Simulation summary

* chalcopyrite silver aluminum telluride, substitutional Na on the Ag site, 1 of 8 replaced: MACE-MPA-0+D3(BJ) (machine-learned potential) substitution energy -1.17 eV
* monoclinic Sn3HfS7Se [Cm], substitutional Sb on the S site (site 5 of 7), 1 of 14 replaced: PBEsol (remark: doubtful: it includes the strain energy of another functional's geometry) substitution energy 1.29 eV
* rhombohedral IGZO (InGaZnO4) [R3m], substitutional Sr on the In site, 1 of 4 replaced: r2SCAN+D4 (remark: doubtful: it includes the strain energy of another functional's geometry) substitution energy 0.13 eV
* Y4In2O [P21/m], C substituting for O, 1 in 4: HSE06 substitution energy 6.35 eV
* monoclinic TaMg2N3 [C2/m], substitutional Zr on the Ta site, 1 of 6 replaced: HSE06 (remark: doubtful: it includes the strain energy of another functional's geometry) substitution energy 1.28 eV
* cinnabar-phase cadmium telluride, substitutional vanadium on the Cd site, 1 of 12 replaced: r2SCAN+D3(BJ) substitution energy 0.46 eV
* monoclinic In5Se6 [C2/m], substitutional Cd on the In site (site 2 of 3), 1 of 15 replaced: SevenNet-0 (machine-learned potential) substitution energy -0.17 eV
* monoclinic hafnium triselenide (HfSe3) [P2_1/m], substitutional Nb on the Se site (site 1 of 3), 1 of 24 replaced: HSE06+D3(BJ) (remark: doubtful) substitution energy 0.02 eV
* Sm3InN [Pm-3m], P substituting for N, 1 in 8: PBEsol substitution energy 1.49 eV
* half-Heusler PtTiGe [F-43m], substitutional Cr on the Ge site, 1 of 8 replaced: PBEsol substitution energy 3.67 eV
* Nb2GaC [R-3m], Pb substituting for Ga, 1 in 7: r2SCAN+SOC substitution energy 0.98 eV
* 2H-tantalum diselenide [P6_3/mmc], substitutional Nb on the Ta site, 1 of 8 replaced: LDA (remark: doubtful: it includes the strain energy of another functional's geometry) substitution energy -0.11 eV
* orthorhombic HgCd3Se2Te2 [Amm2], substitutional As on the Te site, 1 of 8 replaced: vdW-DF2 (remark: doubtful: it includes the strain energy of another functional's geometry) substitution energy 1.25 eV
* rhombohedral AuBa2O2Cl [R-3m], substitutional I on the Cl site, 1 of 7 replaced: HSE06 (remark: doubtful: it includes the strain energy of another functional's geometry) substitution energy 1.18 eV
* monoclinic ZnCu2SiO4 [C2/m], substitutional F on the O site (4-fold site), 1 of 16 replaced: r2SCAN substitution energy 1.01 eV
* monoclinic aluminum vanadate (AlVO4) [C2/m], substitutional Sn on the vanadium site, 1 of 6 replaced: WC (remark: doubtful: it includes the strain energy of another functional's geometry) substitution energy 6.10 eV
* hexagonal Al5Mo [P6_322], substitutional Ir on the Al site (site 2 of 3), 1 of 40 replaced: N12 (remark: doubtful: it includes the strain energy of another functional's geometry) substitution energy -0.13 eV
* trigonal Sn3NbS7Se [P3m1], substitutional In on the Sn site (site 3 of 3), 1 of 9 replaced: r2SCAN+SOC (remark: doubtful: it includes the strain energy of another functional's geometry) substitution energy 0.54 eV
* trigonal CrMo3Ta2C6 [P3m1], substitutional Si on the C site (site 1 of 6), 1 of 24 replaced: HSE06 substitution energy 3.04 eV
* monoclinic Sn4S6SeTe [Cm], substitutional Sb on the Sn site (next to 5 S and 1 Te), 1 of 8 replaced: PBEsol substitution energy 0.73 eV
* orthorhombic ordered WS0.5Te1.5 [Pmn2_1], substitutional Cl on the S site, 1 of 4 replaced: rev-vdW-DF2 (remark: doubtful: it includes the strain energy of another functional's geometry) substitution energy 1.46 eV
* cubic RhZrMg2 [F-43m], substitutional Sn on the Mg site (next to 4 Mg and 4 Zr), 1 of 16 replaced: r2SCAN substitution energy -0.99 eV
* trigonal tantalum disilicide (TaSi2) [P3_212], substitutional Au on the Si site, 1 of 18 replaced: WC (remark: doubtful: it includes the strain energy of another functional's geometry) substitution energy 1.57 eV
* rhombohedral ordered W0.875Mo0.125 [R-3m], substitutional Nb on the Mo site, 1 of 4 replaced: HSE06 (remark: doubtful) substitution energy -0.50 eV
* hexagonal Al2Pt3La [P6/mmm], substitutional Sn on the Al site, 1 of 12 replaced: BEEF-vdW (remark: doubtful: it includes the strain energy of another functional's geometry) substitution energy 1.43 eV
* Y2CoPdC [P4/mmm], Zn substituting for Pd, 1 in 6: r2SCAN+rVV10 substitution energy 0.79 eV
* Ti2TaMoAl8 [Pmm2], Hg substituting for Al (site 3 of 8), 1 in 16: BEEF-vdW (remark: doubtful: it includes the strain energy of another functional's geometry) substitution energy 1.93 eV
* tetragonal cesium superoxide, substitutional Rb on the Cs site, 1 of 8 replaced: r2SCAN substitution energy 0.07 eV
* cubic ordered Mg0.75Hg0.25S [P-43m], substitutional Bi on the Mg site, 1 of 12 replaced: r2SCAN substitution energy 4.64 eV
* tetragonal Sn5AgSr2 [I4mm], substitutional Ge on the Sn site (8-fold site), 1 of 20 replaced: PBEsol substitution energy 0.12 eV
* orthorhombic MoTiV2S8 [Pmm2], substitutional Cd on the vanadium site (site 2 of 2), 1 of 4 replaced: PET-OMat-S (machine-learned potential) (remark: doubtful: it includes the strain energy of another functional's geometry) substitution energy 4.78 eV
* cubic SnAg7 [Fm-3m], substitutional Ge on the Sn site, 1 of 4 replaced: optB86b-vdW (remark: doubtful: it includes the strain energy of another functional's geometry) substitution energy 0.43 eV